Task: estimate the PBEsol result for the (11-20) surface of HfNbCSn (P-3m1) (8.2 Å film).
Answer: γ_surf 2.29 J/m2